DFT results

Q: What does DFT-PBEsol give for rutile TiO2 with 2 Al for Ti and 2 Ta for Ti in 8 formula units (lowest arrangement found, stress-free, space group Imma, the ideal rutile cell's axes a ≤ b) (remark: the same calculation in r2SCAN+rVV10 missed its lab check; undoped rutile TiO2 comes out much too soft)?
A: The soft phonon frequency for polarization along a is 122 cm⁻¹, the soft phonon frequency for polarization along b is 122 cm⁻¹, the soft phonon frequency for polarization along c is 113 cm⁻¹, the fractional soft-mode contribution to ε_ion along a is 0.39, the soft-mode dielectric strength normalised to the sum over all polar phonons (E ∥ b) is 0.39 and the proportion of the ionic dielectric response along c arising from the soft phonon is 0.64.

Q: What does DFT-r2SCAN give for the (111) face of carbon (C) (Fd-3m) (slab: 18.5 Å, atomic plane spacing at cut: 1.54 Å, reconstruction cell: 2.52 × 4.36 Å, site: outermost C)?
A: The q_Bader is -0.05 e, the d_min(C-C) is 1.438 angstrom and the atomic moment μat is 0.16 μ_B.

Q: What does DFT-r2SCAN give for Si migration by the vacancy mechanism in TiC (Fm-3m) (on Ti's site, paired with a vacancy of Ti) (remark: this method missed its lab check; an upper bound; a lower path may be missing)?
A: The activation energy for diffusion with a frozen-in vacancy concentration is 3.94 eV.

Task: estimate the DFT-r2SCAN result for an O atom (bonded to 2 Ga and 1 Zn; 3.70 Å from the defect) at interstitial H (charge -1; as a hydroxyl; nearest metals Zn at 2.6 Å, In at 2.7 Å, In at 2.7 Å, Ga at 3.0 Å and Ga at 3.3 Å) in underdense amorphous InGaZnO4 of density 5.24 g/cm³ (remark: not checked against measurements; a learned potential made the glass; metals trap two of the electrons, and in HSE06 such forms are almost never as stable as charge +1; includes a lasting rearrangement of the glass; without the cell's charged background, about 0.2 eV higher per unit of positive charge; with the core hole its sign may differ).
Answer: initial-state ΔBE(O 1s) vs. the O mean in the defect-free film 0.18 eV and O 1s binding energy shift without final-state effects, relative to the same atom in the absence of the defect 0.18 eV